Computed values

ScSi2NbO8 (I-4), neutral Nb vacancy, 48-atom cell
functional: PBEsol
net spin magnetic moment per cell: 5 Bohr magnetons
highest spin magnetic moment among all atomic sites: 0.733 Bohr magnetons

rhombohedral Ga1 Ni2 Y1(11-20) surface (R-3m), slab thickness = 12.3 Å
functional: r2SCAN
mean nearest-neighbour (NN) spacing: 2.471 Å
slab thickness d between the centres of the outermost atoms: 10.27 Å
shortest interatomic distance d_min: 2.361 Å

monoclinic As7 Ga1 In6 (Cm), lead on the indium site (site 6 of 6), 1-in-18 replacement
functional: r2SCAN+rVV10+SOC
remark: doubtful
substitutional energy: 1.4 eV

tetragonal Cu1 Hf1 Sn1 (I4/mmm)
functional: r2SCAN
cell parameter a: 4.012 Å
c: 13.92 Å

monoclinic Co6 Cu1 (C2/m)
functional: r2SCAN
calculated E_g: 0.0 eV

tetragonal Al3 Ir1 Rh2 (P4/mmm), neutral iridium on the aluminum site (next to 8 Rh), 24-site supercell
functional: PBEsol
density of states within about 0.4 eV of the Fermi energy: 0.435 states/eV per atom

tetragonal Al3 Fe2 (I4/mmm), neutral aluminum on the iron site, 25-site supercell
functional: SCAN+rVV10
density of states within about 0.4 eV of the Fermi energy: 0.382 states/eV per atom
near-E_F spin polarization: -1.32 %
net spin magnetic moment per cell: 1.628 Bohr magnetons
highest spin magnetic moment among all atomic sites: 0.934 Bohr magnetons

monoclinic As2 At3 P1 Sr6 (C2/m)
functional: r2SCAN
harmonic mean of the directional hole effective masses: 0.660 m0
isotropic shear modulus μ (Hill approximation): 18.22 GPa
Young's modulus (Voigt–Reuss–Hill average): 45.21 GPa
mixing energy relative to Sr2PAt and Sr2AsAt in the R-3m structure: 0.446 meV per atom
VRH Poisson's ratio: 0.240
polycrystalline P-wave velocity: 3.267 km/s

tetragonal Al5 Ni2 Pt2 Ru1 (P4mm)
functional: MGGAC
density of states within about 0.4 eV of the Fermi energy: 0.361 states/eV per atom

trigonal Hf2 S7 Se1 Zr2 (P3m1), bromine on the sulfur site (site 1 of 7), 1-in-28 replacement
functional: r2SCAN+D3(BJ)
cell parameter a: 3.664 Å
c: 23.75 Å
avg. dopant–NN distance (3 neighbors): 2.796 Å
atomic volume change ΔΩ/Ω_0: 0.490 %

LaPd4Se2 (P42/mnm), Ba substituting for La, 1 in 4
functional: SCAN+rVV10
remark: doubtful: it includes the strain energy of another functional's geometry
substitutional energy: 0.8 eV

Y4Pd2Ag (R-3m), (10-11) surface, 8.4 Å film
functional: PET-OMat-S (machine-learned potential)
surface energy γ: 0.7 J m-2